Simulation summary

RPBE predicts that an atom of manganese replacing scandium at the coincidence interface joining the (111) face of Al₃Sc to the (0001) face of ruthenium (one solute per 0.87 nm² of interface, lattice-matched at 3:13 surface cells with a 16.1° twist, mismatch strain of 2.7% and 2.7% taken up by Ru) (remark: not checked against measurements; an idealized interface, with no sites tried inside the Ru) has an E_seg at the most stable segregation site, relative to a substitutional site in bulk Al₃Sc (negative if bound) of -0.66 eV.
DFT (r2SCAN) gives S substituting for Al at the coincidence interface of Al3Sc(111) with N-terminated wurtzite AlN(000-1) (substituting on the most compressed Al site, one solute atom per 1.16 nm², matched at 4:13 surface cells, rotated by 13.9°, AlN strained by 3.2% and 3.2%) (remark: not checked against measurements; an idealized interface, with no sites tried inside the AlN) a segregation energy relative to a substitutional site in bulk Al₃Sc (negative = favorable segregation) of -0.73 eV.
DFT (r2SCAN) gives Ru substituting for Al at the coincidence interface of Al3Sc(111) with N-terminated TiN(111) (substituting on the most open Al site, one solute atom per 0.87 nm², matched at 1:4 surface cells, rotated by 0°, TiN strained by -3.4% and -3.4%) (remark: not checked against measurements; an idealized interface, with no sites tried inside the TiN) a segregation energy relative to a substitutional site in bulk Al₃Sc (negative = favorable segregation) of -0.13 eV.
DFT (r2SCAN) gives Ti substituting for Sc at the coincidence interface of Al3Sc(111) with Ti(0001) (substituting for Sc 3.6 Å from the interface plane, one solute atom per 0.87 nm², matched at 1:4 surface cells, rotated by 0°, Ti strained by -1.6% and -1.6%) (remark: not checked against measurements; an idealized interface, with no sites tried inside the Ti) a segregation energy relative to a substitutional site in bulk Al₃Sc (negative = favorable segregation) of -0.05 eV.